{"formula": "a-Si3N4 with 4.3 NH2/nm² and 4.3 NH/nm²", "case": "TiBr4 adsorbed, cell footprint 1.16 nm²", "xc": "transition-state theory on optB88-vdW//r2SCAN+rVV10", "remark": "not checked against measurements; includes a surface proton's move; one patch of a glass that a learned potential made; the slab has a lower form", "Arrhenius Ea for molecular desorption at 250 °C [eV]": 1.61, "decadic logarithm of the molecular desorption rate constant in s⁻¹ at 150 °C": -1.5, "decadic logarithm of the molecular desorption rate constant in s⁻¹ at 250 °C": 2.2, "decadic logarithm of the molecular desorption rate constant in s⁻¹ at 350 °C": 4.7, "decadic logarithm of the molecular desorption rate constant in s⁻¹ at 450 °C": 6.4}
{"formula": "the aqueous oxidation of the Ge-Si bond of GeH(GeH3)(SiH3)-SiH3 (a cluster model of SiGe) by HO2⁻", "case": "3 further explicit waters, etchant at 1 mol/L, multistep oxidation", "xc": "LC-ωPBE-D3(BJ)/SMD//B3LYP-D4", "remark": "this method missed its lab check", "reactant-complex free energy at 25 °C, referenced to the free reactants [kJ mol⁻¹]": 18.2, "activation free energy from the separated reactants to the first transition state (Si–O bond formation) at 25 °C [kJ mol⁻¹]": 38.1, "Gibbs free energy of the first intermediate (bond intact) relative to the separated reactants at 25 °C [kJ mol⁻¹]": 25.1, "Gibbs free energy of the second intermediate (bond cleaved, nothing in its place) relative to the separated reactants at 25 °C [kJ mol⁻¹]": 32.9, "Gibbs energy of the third transition state relative to the separated reactants (Ge-O forms and O-O breaks, 25 °C) [kJ/mol]": 86.6, "ΔG of the product complex vs. separated reactants (25 °C) [kJ mol⁻¹]": -400.3}
{"formula": "HfF4(100)", "case": "reaction Hf* + 4 F* + Hacac(g) → Hf vacancy + HfF3(acac)(g) + HF(g) at a top Hf atom (originally bonded to 6 F), 1.52 nm² cell", "xc": "r2SCAN+rVV10", "remark": "this method missed its lab check on which materials etch", "overall reaction energy per removed atom [eV]": 3.35}
{"formula": "the gas-phase reaction BCl3(NMe3) → BCl3 + NMe3", "xc": "PBE0-D3(BJ)", "d_reactant(B-N), leaving ligand [Å]": 1.648, "overall Wiberg-Mayer bond order between the leaving ligand and the rest of the complex": 0.70, "k_rel (relaxed force constant) of the bond undergoing dissociation [N/m]": 185, "Bader fragment charge of the leaving ligand before dissociation [e]": 0.10, "electronic dissociation energy with fragments kept at their geometries in the reactant [kJ mol⁻¹]": 279}
{"formula": "gas-phase dissociative ionization e⁻ + MeOCH2CH2OMe → CH3OCH2CH2OCH2 + H⁺ + 2 e⁻", "case": "parent molecule: 1,2-dimethoxyethane", "xc": "CCSD(T)//ωB97X-D3(BJ)", "thermodynamic energy threshold E_thr at 0 K [eV]": 17.70}
{"formula": "aqueous-phase ligand exchange [In(H2PO4)(H2O)5]²⁺ + H2PO4⁻ → [In(H2PO4)2(H2O)4]⁺ + H2O", "case": "ligand, in any protonation state: phosphate", "xc": "LC-ωPBE-D3(BJ)/SMD//B3LYP-D4 with no outer waters", "remark": "the same calculation in ωB97M-V/SMD missed its lab check; the method's mean absolute error on like measurements is 8.8 log units", "binding constant expressed as log10 K at 25 °C": 8.1}
{"formula": "GaN (0001) growth surface, 2×2, with N adatoms and H surface coverage", "case": "neutral Mg atom on Ga's site, cell cross-section 1.05 nm² parallel to the surface", "xc": "rev-vdW-DF2//r2SCAN+rVV10", "remark": "r2SCAN+rVV10 missed its lab check; the dopant has lost some of that site's bonds; the polar slab has an unscreened field", "segregation energy from the fifth atomic layer to the top atomic layer (a site that bears an adatom) (negative if favourable) [eV]": -0.39}
{"formula": "the first intermediate in the aqueous cleavage of the Si-N bond of Si(OH)3-N(SiH3)2 (a cluster model of silicon nitride) by two HF", "case": "3 further explicit waters, etchant at 1 mol/L, its parts already together, associative path; at this point: adduct", "xc": "B3LYP-D4/C-PCM", "distance between the central Si and the leaving N [Å]": 1.752, "internuclear separation R(Si–F) of the new bond [Å]": 1.743, "angle θ between the newly formed bond and the bond to the leaving group (LG) [deg]": 91}